TiPtSi [Pnma, #62] by PBE -> E_f -1.0 eV per atom
In₃GaSb₃P [Pm, #6] by MACE-MPA-0 (machine-learned potential) -> E_f -0.1 eV per atom
W₃S₄Se₂ [Cm, #8], 2D sheet, 1L by MACE-MPA-0+D3(BJ) (machine-learned potential) -> E_f -0.7 eV per atom
HfTaSe₄ [P2/m, #10] by optB88-vdW (remark: doubtful: it includes the strain energy of another functional's geometry) -> E_f -1.1 eV per atom
LiNb₂O₅ [Pmmn, #59] by MACE-MPA-0 (machine-learned potential) -> E_f -2.6 eV per atom
GdSc₂InO₆ [P-3m1, #164] by PBE -> E_f -2.9 eV per atom
beta-Ge3N4 [P63/m] by PBEsol (remark: doubtful) -> E_f -0.1 eV per atom [experiment: Ge3N4 (phase not stated): formation enthalpy = -67 kJ/mol, or -0.099 eV/atom (298 K)]
Li₂Ag₂Cl₃Br [R3m, #160] by PBEsol -> E_f -1.1 eV per atom
L12 Fe₃Pt [Pm-3m, #221] by PW91 (remark: doubtful: it includes the strain energy of another functional's geometry) -> E_f -0.1 eV per atom
Ga2SeS [C2/m], sheet, 1 layer by PET-MAD-S 1.6+D3(BJ) (machine-learned potential) -> E_f -0.7 eV per atom
In₅GaAs₂P₄ [P1, #1] by r2SCAN (remark: doubtful: it includes the strain energy of another functional's geometry) -> E_f -0.4 eV per atom
hexagonal Na3P [P63/mmc] by MACE-MPA-0 (machine-learned potential) -> E_f -0.3 eV per atom [experiment: formation enthalpy = -32 kcal/mol (Na3As type)]
BaSr₂Zr₃O₉ [P-3m1, #164] by PBE -> E_f -3.3 eV per atom
AlInGa2Zn2O8 [C2/m] by PBE -> E_f -1.9 eV per atom
3R-tungsten(IV) sulfide [R3m, #160], 2D sheet, 1L by r2SCAN (remark: doubtful: it includes the strain energy of another functional's geometry) -> E_f -0.9 eV per atom
In₃Ga₂P₃As₂ [R3m, #160] by PBEsol -> E_f -0.2 eV per atom